According to r2SCAN, B-doped Rh Σ5 (310)[001] symmetric tilt grain boundary (fcc) (Γ = 1/0.91 atoms/nm²) (remark: only its sign was checked against measurements) has a Rice-Wang change in cleavage work per impurity atom (negative when embrittling), impurity left in place on cleavage of 0.02 eV and an areal change in separation energy caused by the solute, with no solute rearrangement to other sites on the fracture surface of 0.00 J m⁻². At the r2SCAN level, the arsenic-hydrogen pair (As_C–H_i) in cubic diamond (C) (charge 0, C3v symmetry, local vibrational mode: the highest of 2, mainly a stretch of As-H) shows a deuterium isotopic shift Δν in the harmonic approximation (D substituted for the defect H) of -810.1 cm⁻¹ and a harmonic H/D frequency ratio with the defect's H replaced by D of 1.404. At the PBEsol on rescaled r²SCAN geometries level, a freestanding 1.81-nm-thick (110)-oriented thin film of MoSi2 (space group No. 139) (conduction along [1-1-1] at 300 K, 8 atomic planes thick) (remark: not checked against measurements) shows a ballistic conductance per unit width at E − EF = -0.2 eV of 5.82 G₀/nm, a ballistic conductance per unit width at E − EF = -0.1 eV of 5.08 G₀/nm, a ballistic conductance per unit width at E − EF = +0.1 eV of 7.47 G₀/nm and a ballistic conductance per unit width at E − EF = +0.2 eV of 7.15 G₀/nm. At the PBEsol on r²SCAN geometries level, an extra Rh atom in hydrogenated amorphous silicon carbonitride (SiCN:H) with 39% H (Fermi level at mid-gap) (remark: not checked against measurements; the glass is a bond-switching model; no lower charge was tried) shows a lowest-energy charge state of -1 e. According to PBEsol, Ti at the Σ9 (221)[1-10] symmetric tilt grain boundary in fcc Cu (1.3 solute atoms per nm²) (remark: the same calculation in r2SCAN missed its lab check) has a most negative segregation energy among the sites, from the most stable site in bulk Cu (negative = attractive) of -0.24 eV. According to r²SCAN+rVV10//rev-vdW-DF2, surface-bound cyclohexa-1,3-diene on the (10-11) facet of Ru (chd: 1,3-cyclohexadiene) (remark: the same calculation in rev-vdW-DF2 missed its lab check; some starts fell apart, so it may be short-lived) has a ΔE_ads (negative for stable adsorption) of -3.18 eV and a formation energy with CH4(g) and H2(g) as reference states of 4.22 eV. According to r²SCAN+rVV10, the reaction Si-F + HF → Si-F + HF of one molecule with one Si-F bond in fluorinated silicate glass (SiOF) containing 7 at.% F (Si36F8O68 cell) (at the bond giving the lowest saddle point located) (remark: barely checked against measurements; the glass is a bond-switching model; probably about 0.2 eV too low, to judge by coupled cluster on molecules) has a transition-state energy above the molecule's lowest state beside the bond of 1.43 eV. According to HSE06 on r²SCAN geometries, an In atom (with a share of the trapped electrons; neighbours O at 2.13, 2.23 and 2.30 Å; nearest metal Zn at 2.82 Å; 4.48 Å from the defect) at interstitial H (charge -1; as a hydroxyl; nearest metals Zn at 2.3 Å, Zn at 2.4 Å, Ga at 3.0 Å, In at 3.0 Å and Zn at 3.0 Å) in low-density non-crystalline InGaZnO4 (mass density 5.53 g/cm³) (remark: such values missed their lab check, which had only other elements; a learned potential made the glass; metals trap two of the electrons, and in HSE06 such forms are almost never as stable as charge +1; includes a lasting rearrangement of the glass; the sign means little, as η is near 1) has a ¹¹⁵In quadrupole coupling C_Q (eQV_zz/h) of -333 MHz and a quadrupolar asymmetry parameter ηQ of 0.92. At the r2SCAN level, a Ga atom (bonded to 4 O; to 5 O without the defect; 3.83 Å from the defect) at interstitial H (charge -1; as a hydroxyl; nearest metals Zn at 2.3 Å, In at 2.5 Å, Zn at 2.5 Å, In at 2.6 Å and Ga at 2.7 Å) in amorphous In-Ga-Zn oxide (In:Ga:Zn = 2:1:2) (remark: not checked against measurements; a learned potential made the glass; it may ionize in a larger cell; metals trap two of the electrons, and in HSE06 such forms are almost never as stable as charge +1; includes a lasting rearrangement of the glass; without the cell's charged background, about 0.2 eV higher per unit of positive charge; with the core hole its sign may differ) shows a Ga 1s BE shift (initial state only) vs. mean Ga BE of the defect-free film of 0.47 eV and a defect-induced initial-state shift in the Ga 1s binding energy of the same atom of 0.21 eV. At the r²SCAN + T-matrix and Boltzmann transport level, silicon incorporated on the nitrogen sublattice (Si_N) in BN (space group No. 216) (defect density 1e20 cm-3, +2 charge state, 3 unpaired spins, electron-phonon scattering not included) (remark: this method missed its lab check on dopants that give free carriers; the defect's scattering is probably a little low; leaves out scattering by the defect's spin or reorientation) shows a κph at T = 200 K of 798 W/(m·K), a κph at T = 400 K of 317 W/(m·K) and a κph at T = 600 K of 250 W/(m·K). At the r2SCAN level, bulk GaAs (F-43m) in which 3.7% of the gallium sites are occupied by zinc (impurity density 8.1×10²⁰ cm⁻³) (periodically doped with neutral impurities, r2SCAN cell parameters from before doping, excluding SOC) (remark: not checked against measurements) shows a shift of the valence band maximum on doping, referenced to the host atomic cores of 0.094 eV, a valence-band-edge spectral weight after doping of 97 %, a Zn contribution to the valence band maximum of 2.5 %, a ΔE_CBM (doped minus undoped, host cores aligned) of 0.063 eV, a spectral weight retained by the conduction band edge of 97 % and a fraction of the conduction band edge state on zinc of 0.5 %. According to r²SCAN+rVV10, In on Mo's site in free-standing monolayer 2H-MoS2 (remark: such values missed their lab check) has a (+1/0) donor level above the valence band of -0.02 eV, a (+1/0) donor level below the conduction band of 1.79 eV, a (+1/0) charge transition level relative to the vacuum level of -6.18 eV, a (0/-1) acceptor level above the valence band of 1.13 eV, a (0/-1) acceptor level below the conduction band of 0.64 eV and a (0/-1) charge transition level relative to the vacuum level of -5.03 eV.